## Sc3AsS2 (P-3m1)
DFT (PBEsol) results
N(E) within ~0.2 eV of EF: 0.432 states/eV per atom
VRH shear modulus G: 60.30 GPa
VRH Young's modulus: 151.2 GPa
elastic constant C11: 177.8 GPa
elastic constant C12: 54.05 GPa
elastic constant C13: 75.11 GPa

## Rh2Ge, (100)-oriented slab, ~11 Å thick, outermost Rh replaced by Co
hybrid DFT (HSE06) results
N(E) within ~0.2 eV of EF: 0.357 states/eV per atom
spin polarization near EF: -5.69 %
largest local magnetic moment (spin contribution): 2.048 Bohr magnetons

## Ni2GaS3 (Cc), (010)-oriented surface, d_slab = 10.8 Å
DFT (r2SCAN) results
N(E) within ~0.2 eV of EF: 0.709 states/eV per atom

## Ta2RuCoSi2 (R-3m), (11-20)-oriented surface, d_slab = 7.8 Å
BEEF-vdW results
N(E) within ~0.2 eV of EF: 0.786 states/eV per atom